First-principles data

At the PBEsol level, Ga substituting for Si in Ag2CdSiS4 (Pmn21) (1 in 4) shows a substitution energy E_sub of 0.81 eV. At the r2SCAN level, O_{P} (site 3 of 3) in In2NP (Cm) (1 out of 9) shows a length of lattice vector a of 14.14 Å, a b lattice parameter of 3.814 Å, a unit cell dimension c of 9.133 Å, an average distance from the impurity site to the 4 nearest atoms of 2.283 Å and a lattice volume change on a per-atom basis of -2.239 %. At the SevenNet-0 (machine-learned potential) level, Al8Cu2Ag3Ni (Pm) (remark: doubtful: it relaxed to a cell whose proportions differ from the given one's by over 8%) shows a bulk modulus B of 59 GPa. According to MGGAC, the (100) ScBaSi surface (P4/nmm) (slab thickness = 4.8 Å) has a DOS near EF (about ±0.2 eV) of 1.459 states/eV per atom. At the r2SCAN level, C_{N} (q = 0) in TiCrCN (P-1) (supercell size: 32 atoms) (remark: doubtful: the cells may differ in a second way, such as a distortion that only some of them made, so their differences needn't come from the stated change) shows a largest on-site spin moment of 2.393 μ_B. According to HSE06, Sn2GeSi3N8 (Cc) has a ΔHf of -0.46 eV atom⁻¹. According to r2SCAN, BaCa2Zn2Ga2 (R-3m) has a ΔHf of -0.41 eV atom⁻¹. According to r2SCAN, Pd2Se3 (R-3c) has a DOS near EF (about ±0.4 eV) of 0.493 states/eV per atom. According to OFR2, Bi_{Ti} in Cr3Si-type PtTi3 (1 out of 24) has a DOS near EF (about ±0.4 eV) of 1.147 states/eV per atom. According to optPBE-vdW, V_{Ge} (q = 0) (site 3 of 3) in Ge5Si2C (Cmm2) (32-atom host supercell, chemical potentials taken from the elemental phases) (remark: doubtful: it includes the strain energy of another functional's geometry) has an E_form of 0.96 eV. At the HSE06 level, a neutral W vacancy (site 3 of 6) in TaNbW14 (Cmmm) (32-atom cell) shows a DOS near EF (about ±0.4 eV) of 0.379 states/eV per atom. At the r2SCAN level, the (010) Ca2C2At surface (C2/c) (slab thickness = 8.5 Å) shows a DOS near EF (about ±0.2 eV) of 0.232 states/eV per atom. According to GAM, a neutral Y-on-Zn antisite in Y2FeZnC (P4/mmm) (30-atom cell, from the pure elements) (remark: doubtful: it includes the strain energy of another functional's geometry) has an E_form of 2.22 eV. According to r2SCAN, Ir_{Ta} in Ta2Ba4O9 (P6_3/m) (1 out of 4) has a substitution energy E_sub of 8.88 eV. At the r²SCAN-L level, Pb_{Sn} in a sheet of SnHf2Se6 (1 out of 4) (remark: doubtful: it includes the strain energy of another functional's geometry) shows a substitution energy E_sub of 0.91 eV. At the r2SCAN level, a neutral La vacancy in LaCoC (P42/mmc) (24-atom cell, from the pure elements) shows an E_form of 5.43 eV. At the PBEsol level, C_{N} in Co3RhN (Pm-3m) (1 out of 8) shows a DOS near EF (about ±0.4 eV) of 1.237 states/eV per atom, a spin polarization near the Fermi level of -46.18 % and a largest on-site spin moment of 1.570 μ_B. According to HSE06, V_{La} (q = 0) in AlPd4La (Cmmm) (supercell size: 36 atoms) has a DOS near EF (about ±0.4 eV) of 0.267 states/eV per atom. At the r²SCAN+SOC level, V_{Te} (q = 0) (site 1 of 2) in GaSc4Te2Se (P2/m) (32-atom host supercell, chemical potentials taken from the elemental phases) (remark: doubtful: it includes the strain energy of another functional's geometry) shows an E_form of 3.79 eV. According to rVV10, a neutral H interstitial in PdNb2S6 (C2/m) (27-atom cell, from the pure elements) has an E_form of 0.06 eV. At the MACE-MPA-0 (machine-learned potential) level, the (100) SnZr2 surface (Pnma) (slab thickness = 8.9 Å) shows a surface formation energy of 1.44 J m⁻². According to LDA, a two-dimensional crystal of SbGaTe3 (P2_1/m) (2L) (remark: doubtful: the gap is so narrow that the bands may be crossed or inverted) has a calculated Eg (direct) of 0.425 eV. According to HSE06, Ta_{Y} in Ga2Co2Y (I4/mmm) (1 out of 5) has a substitution energy E_sub of 2.89 eV. At the PBEsol level, Cu_{Ge} in Al4Ga3Ba2Ge (P-4m2) (1 out of 4) shows a DOS near EF (about ±0.4 eV) of 0.279 states/eV per atom. At the r²SCAN+SOC level, Br substituting for Te in Co2AuTe4 (I41/amd) (1 in 16) shows a DOS near EF (about ±0.4 eV) of 0.318 states/eV per atom. At the HSE06 level, the (10-10) Ba2NF surface (R-3m) (slab thickness = 3.4 Å) shows an ionisation energy of 1.71 eV. According to r²SCAN+SOC, the (100) surface of Mg3Ge2 (P43212) (8.0 Å film) has a DOS near EF (about ±0.2 eV) of 0.142 states/eV per atom. According to HSE06, ZnCdSn2S2Cl4 (C2/m) (remark: doubtful: it includes the strain energy of another functional's geometry) has a ΔH_mix relative to CdSnSCl2 (Cmcm) and ZnSnSCl2 (Cmcm) of -2.292 meV per atom. According to HSE06, Ge3SSeTe (P1) has a calculated largest spacing between adjacent energy levels near the Fermi level of 0.563 eV and a calculated gap between the highest occupied and lowest unoccupied levels of 0.563 eV. At the r²SCAN-L level, YLaAsSb (R3m) (remark: doubtful: it includes the strain energy of another functional's geometry) shows a ΔHf of -1.55 eV atom⁻¹. At the PBEsol level, InSnSb (P3m1) shows a DOS near EF (about ±0.2 eV) of 0.402 states/eV per atom and a mean Fermi speed of 8.729 10⁵ m/s. According to HSE06, Re_{Co} (12-fold site) in Al5Co2 (P6_3/mmc) (1 out of 8) (remark: doubtful: it includes the strain energy of another functional's geometry) has a substitution energy E_sub of 0.49 eV.